DFT results

| Formula | Symmetry | System | Method | Remark | Result |
|---|---|---|---|---|---|
| N2 Ti4 Zn1 | Cmcm | neutral vacancy on the N sublattice (V<sub>N</sub>), 42 atoms per supercell | r²SCAN | - | density of states within about 0.4 eV of the Fermi level 0.487 states/eV per atom |
| alpha-AgGaO<sub>2</sub> | - | Ge on the Ag site (Ge<sub>Ag</sub>), 1 in every 7 substituted | r²SCAN | - | lattice constant a 2.975 Å; lattice constant c 18.72 Å; mean distance from the doped site to its 2 nearest neighbours 2.119 Å; change in volume per atom -0.060 % |
| In2 Rh1(111) | Fm-3m | film thickness 7.2 Å | HISS | doubtful: it includes the strain energy of another functional's geometry | surface energy 1.00 J/m² |
| Cu1 Y3 Zn2(101) | P4/mmm | film thickness 13.2 Å | PET-OMAD-S (machine-learned potential) | - | surface energy 1.24 J/m² |
| ordered Mg<sub>0.5</sub>Hg<sub>0.5</sub>Te | C2/c | Al on the Mg site (Al<sub>Mg</sub>), with 12.5% aluminum | r²SCAN | - | lattice constant a 7.450 Å; lattice constant b 4.852 Å; lattice constant c 14.33 Å; mean distance from the doped site to its 4 nearest neighbours 2.650 Å; change in volume per atom -3.346 % |
| Cr1 Fr1 K2 O4 | I-42m | - | r²SCAN+rVV10 | - | largest spin moment on one atom 0.806 μB |
| Ca1 Pt1 Zn3 | Cmcm | - | r²SCAN | - | volume 18.6 Å³ per atom |
| MnCuGa | P-62m | (10-10) surface, 14.1 Å film | HSE06 | - | theoretical band gap 0.00 eV |
| In1 Sb1 Se3 | - | isolated sheet | LDA | - | theoretical widest gap near the Fermi level 0.394 eV; theoretical gap between filled and empty levels 0.394 eV |
| BaCuCrAs2 | I-4m2 | neutral Cr-on-As antisite, 25-atom cell | r²SCAN | - | mean outward shift of the defect site's first shell of neighbours -0.214 Å; largest shift of a host atom 0.344 Å |
| Ti2VIr3 | P4/mmm | - | PET-OMAD-S (machine-learned potential) | - | elastic constant C44 79.44 GPa; Poisson's ratio (Hill average) 0.343; longitudinal speed of sound in a polycrystal 5.043 km/s; transverse speed of sound in a polycrystal 2.468 km/s; elastic Debye temperature 340.9 K |
| Cl4 Cs2 Yb1 | I4/mmm | - | r²SCAN+SOC | doubtful: it includes the strain energy of another functional's geometry | formation energy -2.45 eV per atom |
| Hf1 Mg1 Zn1 Zr1(110) | P4mm | film thickness 8.7 Å | PBEsol | - | density of states within about 0.2 eV of the Fermi level 0.903 states/eV per atom |
| Cu1 In1 Ni4 | F-43m | Zn on the Ni site (Zn<sub>Ni</sub>), 1 in every 16 substituted | PBEsol | not the ground state; doubtful | density of states within about 0.4 eV of the Fermi level 0.987 states/eV per atom |
| I4 Rb1 Tl3 | Cmmm | neutral Tl antisite on the Rb site (Tl<sub>Rb</sub>), 32 atoms per supercell | HSE06 | - | theoretical widest gap near the Fermi level 2.789 eV; theoretical gap between filled and empty levels 2.789 eV |
| Cu5 Ni6 Ta1(001) | P2/m | film thickness 6.1 Å | PBEsol | doubtful | density of states within about 0.2 eV of the Fermi level 0.628 states/eV per atom |
| Ga2 S1 Si1 | I-42d | - | HISS | - | electron effective mass 0.43 electron masses |
| Cu1 Pd7 | Fm-3m | Fe on the Cu site (Fe<sub>Cu</sub>), 1 in every 4 substituted | r²SCAN | doubtful | density of states within about 0.4 eV of the Fermi level 1.058 states/eV per atom; net spin moment of the cell 14.52 μB |
| Hf1 I6 Na2 | R-3 | isolated sheet, 2-layer | rev-vdW-DF2 | - | electron affinity 4.27 eV |
| Bi1 Cu4 Ge2 Hf4 Sb3 Si2 | Fmm2 | - | r²SCAN | - | density of states within about 0.4 eV of the Fermi level 0.233 states/eV per atom; energy of mixing from Hf2Cu2GeSiSb2 and Hf2Cu2GeSiBi2 in the P-4m2 structure 2.040 meV/atom |
| LaAu2ZnGa2 | P-3m1 | (11-20) surface, 6.6 Å film | PET-MAD-S 1.6 (machine-learned potential) | - | surface energy 1.03 J/m² |
| TiMo3S5Se3 | Cm | Sb substituting for Mo (site 3 of 3), 1 in 6 | vdW-DF3-opt2 | - | density of states within about 0.4 eV of the Fermi level 0.324 states/eV per atom |
| Sb3 Sn1 | R-3m | Si on the Sb site (Si<sub>Sb</sub>), 1 in every 24 substituted | r²SCAN | - | density of states within about 0.4 eV of the Fermi level 0.318 states/eV per atom |
| Al1 B6 Fe6 Ga2 | C2/m | - | PBEsol | - | formation energy -0.36 eV per atom |
| Ni3 Ru1 Ti4 | P4/mmm | - | HSE12 | - | density of states within about 0.4 eV of the Fermi level 0.705 states/eV per atom |
| C5 Hf1 Ta2 Ti1 V1 | Pm | - | HSE06 | - | formation energy -0.79 eV per atom |
| InGa3N3As | Cm | (010) surface, 7.0 Å film | PBEsol | - | surface energy 0.51 J/m² |
| Ni2B | Fm-3m | (311) surface, 8.7 Å film | HSE06 | - | density of states within about 0.2 eV of the Fermi level 0.211 states/eV per atom |
| Sc3Co2Ga | P4/mmm | neutral Sc-on-Ga antisite, 24-atom cell | HSEsol | doubtful | net spin moment of the cell 5.333 μB |
| Al8P5Sb3 | Amm2 | neutral Sb vacancy (site 1 of 2), 32-atom cell, from the pure elements | r²SCAN | - | formation energy 3.23 eV |
| Ge1 Pd4 Se8 | I-4m2 | neutral Ge antisite on the Se site (Ge<sub>Se</sub>) (3-fold site), 26-atom cell, chemical potentials of the pure elements | optB88-vdW | doubtful: it includes the strain energy of another functional's geometry | formation energy 0.08 eV |
| Hf4Bi3Sb5 | Fmm2 | - | PET-MAD-S 1.6 (machine-learned potential) | - | shear modulus (Hill average) 34.15 GPa; Young's modulus (Hill average) 90.64 GPa; highest zone-centre vibration of the computed cell 190.4 cm⁻¹; energy of mixing from HfSb2 and HfBi2 in the P4/nmm structure 3.715 meV/atom; Poisson's ratio (Hill average) 0.327; longitudinal speed of sound in a polycrystal 3.523 km/s |